- trigonal Nb2Mo2S3Se5 in P3m1: r²SCAN (remark: doubtful: it includes the strain energy of another functional's geometry) ΔH_f -0.91 eV atom⁻¹
- MgZnSe2 in R-3m: r²SCAN ΔH_f -0.98 eV atom⁻¹
- orthorhombic Ba2AsTaO6 in Pmm2: SCAN (remark: doubtful: it includes the strain energy of another functional's geometry) ΔH_f -2.77 eV atom⁻¹
- monoclinic Ge2ScSbTe5 in Cm: GGA-PBE (remark: doubtful: it includes the strain energy of another functional's geometry) ΔH_f -0.36 eV atom⁻¹
- monoclinic ZrNbNi2 in Pm: GGA-PBEsol ΔH_f -0.29 eV atom⁻¹
- Zr6GaAl5 in C2/m: GGA-PBEsol ΔH_f -0.47 eV atom⁻¹
- rhombohedral ordered Ba0.75Sr0.25Si2 in R32: r²SCAN (remark: doubtful: it includes the strain energy of another functional's geometry) ΔH_f -0.42 eV atom⁻¹
- PrMnSb in Pnma: GGA-PBE ΔH_f -0.49 eV atom⁻¹
- orthorhombic CoSnH3 in Cmcm: PBE+D3(BJ) ΔH_f 0.16 eV atom⁻¹
- GeBi2Se2Te2, freestanding sheet: GGA-PBEsol ΔH_f -0.23 eV atom⁻¹
- rhombohedral ordered Ge0.5Si1.5C3 in R3m: rev-vdW-DF2 ΔH_f 0.68 eV atom⁻¹
- Zn2Cd3S4Te in I-4m2: PET-OMat-S (machine-learned potential) ΔH_f -0.63 eV atom⁻¹
- Zr4C3N in R-3m: SevenNet-l3i5 (machine-learned potential) ΔH_f -1.12 eV atom⁻¹
- tetragonal AsNbS4 in I-4: MACE-MPA-0 (machine-learned potential) ΔH_f -0.33 eV atom⁻¹
- monoclinic WMoGeSi3 in Cm: GGA-PBE ΔH_f -0.29 eV atom⁻¹
- rhombohedral Mg2Cu3O5 in R3m: rSCAN (remark: doubtful: it includes the strain energy of another functional's geometry) ΔH_f -1.48 eV atom⁻¹
- cubic WO3: GGA-PBE ΔH_f -2.11 eV atom⁻¹; vs measured: formation enthalpy -843 kJ/mol (ReO3 type)
- tetragonal Pb2ZrSnO6 in P4/mmm: WC (remark: doubtful: it includes the strain energy of another functional's geometry) ΔH_f -2.06 eV atom⁻¹
- monoclinic ordered Hf0.5Zr0.5O2 in P2_1/c: GGA-PBEsol ΔH_f -3.48 eV atom⁻¹
- orthorhombic TiTaSi2 in Pmmm: DFT-LDA ΔH_f -0.46 eV atom⁻¹
- tetragonal MoO2 in I4_1md: GGA-PBE ΔH_f -1.94 eV atom⁻¹; vs measured: MoO2 (P21/c): formation enthalpy -588 kJ/mol (298 K)
- orthorhombic PtNi3Si8 in Cmmm: GGA-PBEsol ΔH_f -0.44 eV atom⁻¹
- trigonal WTiS3Se in P3m1: DFT-LDA ΔH_f -1.06 eV atom⁻¹
- orthorhombic Ho2Mn4Si5 in Ibam: GGA-PBE ΔH_f -0.46 eV atom⁻¹
- rock-salt ZrN in Fm-3m: GGA-PBEsol ΔH_f -1.98 eV atom⁻¹; vs measured: formation enthalpy -365.5 kJ/mol (B1)
- rock-salt VN in Fm-3m: RPBE ΔH_f -0.75 eV atom⁻¹; vs measured: formation enthalpy -218 kJ/mol (face centred cubic)
- WSSe, sheet: GGA-PBE ΔH_f -0.42 eV atom⁻¹
- hexagonal Na2OsSe4 in P-62m: GGA-PBEsol (remark: doubtful: it includes the strain energy of another functional's geometry) ΔH_f -0.33 eV atom⁻¹
- ZrTaTi2Si4 in Pmmm: vdW-DF-cx (remark: doubtful: it includes the strain energy of another functional's geometry) ΔH_f -0.50 eV atom⁻¹
- monoclinic Na2LiSb3S6 in P2/m: PET-MAD-S 1.6 (machine-learned potential) ΔH_f -0.71 eV atom⁻¹
- tetragonal CdZnMnO4 in P4_122: PBE+U ΔH_f -1.70 eV atom⁻¹
- orthorhombic Fe3CoNi2B6 in Amm2: GGA-PBE ΔH_f -0.34 eV atom⁻¹